{"formula": "cubic ordered PbTe0.75Se0.25", "sg": "Pm-3m", "xc": "DFT-LDA", "remark": "doubtful: it includes the strain energy of another functional's geometry", "energy of mixing from PbSe and PbTe in the Fm-3m structure [meV/atom]": 24.42}
{"formula": "tetragonal ordered PbTe0.5Se0.5", "sg": "P4/mmm", "xc": "revPBE", "remark": "doubtful: it includes the strain energy of another functional's geometry", "energy of mixing from PbSe and PbTe in the Fm-3m structure [meV/atom]": 33.73}
{"formula": "Pb4TeSe3", "sg": "Pm-3m", "xc": "PBEsol0", "remark": "doubtful: it includes the strain energy of another functional's geometry", "energy of mixing from PbSe and PbTe in the Fm-3m structure [meV/atom]": 33.33}